DFT results

| Crystal | Symmetry | Theory | Result |
|---|---|---|---|
| C12H15ClN2OS | P-1 | r2SCAN+rVV10 | nearest-neighbour H–N distance 1.03 Å; nearest-neighbour C–H distance 1.08 Å; nearest-neighbour C–N distance 1.29 Å; C–C nearest-neighbor distance 1.39 Å; nearest-neighbour C–O distance 1.41 Å; nearest-neighbour C–Cl distance 1.74 Å |
| SrPdPtGe2 | No. 119 | DFT-r2SCAN | nearest-neighbour Pd–Ge distance 2.52 Å; nearest-neighbour Pt–Ge distance 2.52 Å; nearest-neighbour Sr–Pd distance 3.39 Å |
| Ti3MnRh2Ga3 | No. 189 | DFT-r2SCAN | nearest-neighbour Ti–Mn distance 2.43 Å; nearest-neighbour Ti–Rh distance 2.62 Å; nearest-neighbour Mn–Ga distance 2.65 Å |
| ScZrFeCo | No. 216 | DFT-r2SCAN | nearest-neighbour Sc–Co distance 2.74 Å; nearest-neighbour Sc–Fe distance 2.74 Å; nearest-neighbour Zr–Fe distance 2.74 Å |
| U4PdGa12 | Im-3m | DFT-r2SCAN | nearest-neighbour Pd–Ga distance 2.54 Å; Ga–Ga nearest-neighbor distance 2.79 Å; nearest-neighbour U–Ga distance 3.05 Å |
| NaTl2CeBr6 | No. 14 | r2SCAN+U | nearest-neighbour Ce–Br distance 2.91 Å; nearest-neighbour Na–Br distance 2.94 Å; nearest-neighbour Tl–Br distance 3.30 Å |
| MoNi5Cu2 | I4/mmm | DFT-r2SCAN | nearest-neighbour Ni–Cu distance 2.49 Å; nearest-neighbour Mo–Ni distance 2.50 Å; Ni–Ni nearest-neighbor distance 2.50 Å |
| La2Sc2Si2C | No. 139 | DFT-r2SCAN | nearest-neighbour Sc–C distance 2.24 Å; nearest-neighbour La–C distance 2.62 Å; nearest-neighbour Sc–Si distance 2.98 Å |